Simulation summary

When tetragonal Ca$_5$AuGa$_2$ (space group I4/mcm, No. 140) is calculated with DFT-r2SCAN, the elastic shear modulus is 7.3 GPa, the E is 20.5 GPa, the transverse contraction ratio is 0.40, the ρ is 3.91 g/cc, the bulk modulus B is 35.6 GPa and the universal anisotropy is 13.
When orthorhombic ScHf$_2$Sb (space group Cmcm, No. 63) is calculated with DFT-r2SCAN, the elastic shear modulus is 50.3 GPa, the E is 128 GPa, the transverse contraction ratio is 0.27, the ρ is 9.47 g/cc, the bulk modulus B is 93.3 GPa and the universal anisotropy is 0.86.
We ran r2SCAN+rVV10 on orthorhombic BaGdAuSe$_3$ (space group Cmcm, No. 63) and found that its elastic shear modulus is 25.8 GPa, its E is 66.5 GPa, its transverse contraction ratio is 0.29, its ρ is 7.56 g/cc, its bulk modulus B is 52.4 GPa and its universal anisotropy is 0.82.
When PdPt6Cu (space group Fm-3m) is calculated with DFT-r2SCAN, the elastic shear modulus is 76.5 GPa, the E is 208 GPa, the transverse contraction ratio is 0.36, the ρ is 18.8 g/cc, the bulk modulus B is 250 GPa and the universal anisotropy is 0.29.
We ran r2SCAN+rVV10 on orthorhombic Sr$_3$GeSe$_4$ (space group Pmn2$_1$, No. 31) and found that its elastic shear modulus is 22.1 GPa, its E is 56.3 GPa, its transverse contraction ratio is 0.27, its ρ is 4.60 g/cc, its bulk modulus B is 41.6 GPa and its universal anisotropy is 2.0.
We ran r2SCAN+rVV10 on monoclinic V$_2$WTe$_6$ (space group C2/m, No. 12) and found that its elastic shear modulus is 21.6 GPa, its E is 52.3 GPa, its transverse contraction ratio is 0.21, its ρ is 7.45 g/cc, its bulk modulus B is 28.0 GPa and its universal anisotropy is 1.7.
We ran DFT-r2SCAN on orthorhombic Yb$_3$Zn$_{11}$ (space group Immm, No. 71) and found that its elastic shear modulus is 36.7 GPa, its E is 94.2 GPa, its transverse contraction ratio is 0.28, its ρ is 8.42 g/cc, its bulk modulus B is 72.6 GPa and its universal anisotropy is 0.59.
We ran r2SCAN+U on triclinic Ca$_3$Cr$_3$(PO$_4$)$_4$ (space group P$\bar{1}$, No. 2) and found that its elastic shear modulus is 40.4 GPa, its E is 103 GPa, its transverse contraction ratio is 0.28, its ρ is 3.28 g/cc, its bulk modulus B is 75.7 GPa and its universal anisotropy is 0.65.
We ran DFT-r2SCAN on tetragonal Sc$_5$Ag$_4$Au (space group P4/mmm, No. 123) and found that its elastic shear modulus is 36.4 GPa, its E is 96.6 GPa, its transverse contraction ratio is 0.33, its ρ is 7.15 g/cc, its bulk modulus B is 93.9 GPa and its universal anisotropy is 0.72.
We ran DFT-r2SCAN on orthorhombic AgCuS (space group Pnma, No. 62) and found that its elastic shear modulus is 17.9 GPa, its E is 47.9 GPa, its transverse contraction ratio is 0.33, its ρ is 6.33 g/cc, its bulk modulus B is 41.2 GPa and its universal anisotropy is 1.8. In experiments on AgCuS (stromeyerite, Cmcm), the density is 6.194 g/cm³ (X-ray density).
When ScZr2Co2 (space group P4/mbm) is calculated with DFT-r2SCAN, the elastic shear modulus is 25.9 GPa, the E is 71.9 GPa, the transverse contraction ratio is 0.39, the ρ is 6.46 g/cc, the bulk modulus B is 107 GPa and the universal anisotropy is 1.9.
We ran DFT-r2SCAN on fluorite PaO$_2$ and found that its elastic shear modulus is 111 GPa, its E is 284 GPa, its transverse contraction ratio is 0.28, its ρ is 10.9 g/cc, its bulk modulus B is 220 GPa and its universal anisotropy is 0.26. As measured, PaO2 (Fm-3m) has a density of 10.45 g/cm³ (298 K).
When tetragonal MnNiPtAl (space group I$\bar{4}$m2, No. 119) is calculated with DFT-r2SCAN, the elastic shear modulus is 67.7 GPa, the E is 180 GPa, the transverse contraction ratio is 0.33, the ρ is 10.4 g/cc, the bulk modulus B is 173 GPa and the universal anisotropy is 2.3.
When hexagonal LaIr$_6$Si$_4$ (space group P$\bar{6}$m2, No. 187) is calculated with DFT-r2SCAN, the elastic shear modulus is 115 GPa, the E is 300 GPa, the transverse contraction ratio is 0.30, the ρ is 14.1 g/cc, the bulk modulus B is 251 GPa and the universal anisotropy is 0.04.
We ran r2SCAN+rVV10 on monoclinic C$_8$H$_{11}$N$_3$O$_4$ (space group P2$_1$, No. 4) and found that its elastic shear modulus is 8.4 GPa, its E is 22.6 GPa, its transverse contraction ratio is 0.34, its ρ is 1.61 g/cc, its bulk modulus B is 21.4 GPa and its universal anisotropy is 7.6.
We ran DFT-r2SCAN on hexagonal Mg$_2$Ni (space group P6$_2$22, No. 180) and found that its elastic shear modulus is 31.4 GPa, its E is 81.9 GPa, its transverse contraction ratio is 0.31, its ρ is 3.55 g/cc, its bulk modulus B is 70.7 GPa and its universal anisotropy is 0.53. In experiments on it, the density is 3.46 g/cm³ (Mg2Ni type).